Computed values

r2SCAN+rVV10 gives the etch step (*Ge)2(*GeF)GeF + HF(g) → (*Ge)2GeF2 + *GeHF (HF breaking the Ge-Ge dimer bond) on Ge(100)-2×1 with the dangling bond of every dimer atom saturated by one F (1.28 nm² surface cell) a ZPE correction to E_a (adsorbed state → TS) of -0.05 eV, a ZPE correction to E_TS (referenced to the separated reactants) of 0.02 eV, a ZPE correction to E_ads (before reaction) of 0.07 eV and a ZPE(product) − ZPE(separated reactants) of 0.01 eV. r2SCAN+rVV10 predicts that the reaction GeH3* + H* → GeH2* + H2(g) (elimination from an adsorbed fragment; the group's H leaves with the other site's H) at two bonded surface atoms (Si-GeH3 and Si-H) on Si(110) surface with its remaining dangling bonds terminated by H (1.25 nm² surface cell) has a ZPE correction to E_a of -0.09 eV. r2SCAN+rVV10 gives the etch step (*O)3Si(SH) + H2O(g) → (*O)2Si(OH)(SH) + *OH (H2O breaking the Si-O back bond) on α-cristobalite SiO2(101) with 4.9 single silanols per nm² (1.63 nm² cell) a ZPE correction to E_a (adsorbed state → TS) of -0.05 eV, a ZPE correction to E_TS (referenced to the separated reactants) of 0.04 eV, a ZPE correction to E_ads (before reaction) of 0.09 eV and a ZPE(product) − ZPE(separated reactants) of 0.10 eV. r2SCAN+rVV10 predicts that the etch step *ReO3 + *F → ReO3F(g) (the Re is an adatom, and takes F from the terrace) on Re(0001) with 8.6×10¹⁴ cm⁻² F adsorbed on the terrace (1.05 nm² surface cell) (remark: other bonds change too) has a ZPVE correction to the reaction barrier of -0.03 eV and a zero-point vibrational energy correction to the reaction energy, final state the separated products of -0.01 eV. r2SCAN+rVV10 predicts that the reaction Ge2H6(g) → GeH3* + GeH3* (dissociative adsorption) at neighbouring atoms of two dimers in one row (bare Ge and bare Ge) on otherwise hydrogen-terminated Si(001) 2x1 surface (2.36 nm² surface cell) has a zero-point vibrational energy (ZPVE) correction to the barrier height, measured from the adsorbed state of 0.00 eV, a zero-point correction to E_TS, with the separated reactants as the zero of energy of 0.00 eV, a ΔZPE_ads before reaction of 0.00 eV and a ZPE contribution to the overall reaction energy, from the separated reactants to the product of 0.04 eV. r2SCAN+rVV10 predicts that the reaction O-H* + (O)2GaEt* → (O)3Ga* + C2H6 (later ligand exchange; following O-H* + GaEt3 → O-GaEt2* + C2H6 and then O-H* + O-GaEt2* → (O)2GaEt* + C2H6; the grafted Ga is bonded to two O and two OH of the surface) on hydroxylated beta-Ga2O3 (010) surface with 5.8 terminal and 5.8 bridging OH groups per square nanometre (1.37 nm² surface cell) has a ZPE correction to E_a of -0.14 eV and a change in zero-point energy on reaction to the separated products of -0.04 eV. r2SCAN+rVV10 predicts that the etch step (*C)3Si(OH) + HBr(g) → (*C)2SiBr(OH) + *CH (HBr breaking the Si-C back bond) on 4H-SiC(0001) with one OH bonded to every surface silicon atom (0.98 nm² surface cell) (remark: on the hexagonally stacked one of this polytype's two terraces) has a ZPE correction to E_a (adsorbed state → TS) of 0.03 eV, a ZPE correction to E_TS (referenced to the separated reactants) of 0.07 eV, a ZPE correction to E_ads (before reaction) of 0.04 eV and a ZPE(product) − ZPE(separated reactants) of 0.12 eV. r2SCAN+rVV10 predicts that the ligand transfer F* + SiHCl(CH3)2 → H* + SiFCl(CH3)2, which hands H to a top Al atom (originally bonded to 3 O and 3 F) on fluorinated alpha-Al2O3(0001), 15.3 F/nm² (1.37 nm² surface cell) has a ΔZPE of activation from the adsorbed state of -0.02 eV, a ZPE(TS) − ZPE(separated reactants) of -0.02 eV, a zero-point energy correction to the pre-reaction adsorption energy of 0 eV and a zero-point vibrational energy correction to the overall reaction energy, separated reactants to separated products of 0.01 eV. r2SCAN+rVV10 predicts that the etch step (*N)SiF3 + H2O(g) → *NH + SiF3(OH)(g) (H2O breaking the last Si-N back bond; once the site has reacted with 2 HF) on β-phase Si3N4 (0001) surface functionalized with OH at 6.0 groups/nm² and NH at 6.0 groups/nm² (1.50 nm² surface cell) (remark: the surface is metastable, as it has a lower form) has a ZPE correction to E_a (adsorbed state → TS) of -0.08 eV, a ZPE correction to E_TS (referenced to the separated reactants) of 0.02 eV, a ZPE correction to E_ads (before reaction) of 0.1 eV and a zero-point contribution to ΔE_rxn from separated reactants to separated products of 0.05 eV. r2SCAN+rVV10 predicts that the reaction H* + H* → H2(g) (recombinative desorption) at neighbouring atoms of two dimers in one row (Ge-H and Ge-H) on otherwise clean Ge0.875Sn0.125(001)-2×1, strained to the lattice of Ge (−1.9%) (2.56 nm² cell) (remark: one random arrangement of the alloy) has a ZPE correction to E_a of -0.09 eV.